r²SCAN run on SnSiGe3O9 (space group C2) (remark: doubtful: the cell and its end members may not have kept one structure) finished: formation energy referenced to the C2 phases of SnGe4O9 and SnSi4O9 = 30.83 meV per atom